crystal, space group, method, formation energy [eV/atom]
C3 Ca4 S1, "P-1, No. 2", r2SCAN, -0.68
Ra2AmTaO6, R-3, r2SCAN, -3.20
BaFeCm2S5, "I4cm, No. 108", r2SCAN, -1.94
monoclinic BiMnO3, "C2/c, No. 15", r²SCAN0, -1.59
Ce1 Li1 Pb2 Se4, "P2/m, No. 10", r²SCAN+rVV10, -1.25
C1 Te2 Y4, "C2/m, No. 12", r²SCAN+rVV10, -1.09
B11 TiAu, -, r²SCANh, -0.46
Co2 Fe1 O4, "P4122, No. 91", r²SCAN+U, -1.44
elpasolite Cs2AgSbCl6, -, revTPSS, -1.31
Am1 K2 O3, "C2/m, No. 12", r2SCAN, -2.33
As1 F2 Mn1, "P21/m, No. 11", r²SCAN+U+rVV10, -2.00
Ba6AuP2I3, C2/m, r²SCAN+rVV10, -1.50